Computed values

## monoclinic hafnium dioxide (P21/c), Mo in an interstitial position (Mo(i)), net spin 1 μB at charge -3 and 0 μB at charge -4
r2SCAN results
remark: one charge is never the lowest (negative U); one charge would lose its carrier to a band; such energies were too low in their lab check
E_opt (vertical), electron photoionization to the conduction band from charge -4: 0.69 eV